DFT results

Mg3Sc4Cu in P4/mmm, (110) surface, 11.5 Å film
functional: r2SCAN+D3(BJ)
density of states within about 0.2 eV of the Fermi level: 1.161 states/eV per atom

In2Te, thin film exposing the (100) face, about 9 Å thick, with Tl for the outermost In
functional: DFT (r2SCAN)
density of states within about 0.2 eV of the Fermi level: 0.376 states/eV per atom

Ir3Co in Imm2, orthorhombic
functional: vdW-DF-C09
density of states within about 0.2 eV of the Fermi level: 1.208 states/eV per atom
mean Fermi velocity: 3.397 10⁵ m/s
spin polarisation near the Fermi level: 8.54 %
largest spin moment on one atom: 1.629 μB

V2MoCr in Fm-3m, (110) surface, 6.3 Å film
functional: hybrid DFT (HSE06)
density of states within about 0.2 eV of the Fermi level: 0.897 states/eV per atom

VSn3S3Se5 in Pm, sheet, 2 layers
functional: optPBE-vdW
density of states within about 0.2 eV of the Fermi level: 0.291 states/eV per atom
spin polarisation near the Fermi level: 57.37 %
largest spin moment on one atom: 0.971 μB

BaGa3Al in I4mm, tetragonal
functional: hybrid DFT (HSE06)
density of states within about 0.2 eV of the Fermi level: 0.235 states/eV per atom

Ti2Ag in I4/mmm, tetragonal, (101) slab, 8.4 Å film
functional: hybrid DFT (HSE06)
density of states within about 0.2 eV of the Fermi level: 0.657 states/eV per atom

AuIn8 in I4/mmm, tetragonal
functional: DFT (LDA)
density of states within about 0.2 eV of the Fermi level: 0.430 states/eV per atom

TaNi2Al5 in I4/mmm, tetragonal, (100) slab, 3.9 Å film
functional: DFT (r2SCAN)
density of states within about 0.2 eV of the Fermi level: 0.484 states/eV per atom

ScAuSn, thin film exposing the (10-10) face, about 8 Å thick (on the ordered crystal's own axes)
functional: mBEEF
density of states within about 0.2 eV of the Fermi level: 0.600 states/eV per atom

LaPd4In2, (101) film, about 9 Å thick (on the ordered crystal's own axes), with Cd for the outermost In
functional: DFT (r2SCAN)
density of states within about 0.2 eV of the Fermi level: 0.545 states/eV per atom

NiSiP2 in P3m1, trigonal, (11-20) slab, 6.9 Å film
functional: DFT (LDA)
density of states within about 0.2 eV of the Fermi level: 0.564 states/eV per atom

Au3Cu2Ge in P4/mmm, tetragonal
functional: HSE12+SOC
density of states within about 0.2 eV of the Fermi level: 0.262 states/eV per atom

Zr4InSiC2 in P-6m2, hexagonal
functional: hybrid DFT (HSE06)
density of states within about 0.2 eV of the Fermi level: 0.302 states/eV per atom

W3Mo2 in Fmmm
functional: DFT-PBEsol
density of states within about 0.2 eV of the Fermi level: 0.529 states/eV per atom

HfTaMn2 in P4/mmm, tetragonal
functional: DFT-PBEsol
density of states within about 0.2 eV of the Fermi level: 0.821 states/eV per atom
mean Fermi velocity: 3.628 10⁵ m/s
spin polarisation near the Fermi level: -9.17 %
shear modulus (Hill average): 91.30 GPa
Young's modulus (Hill average): 239.6 GPa
elastic constant C11: 397.8 GPa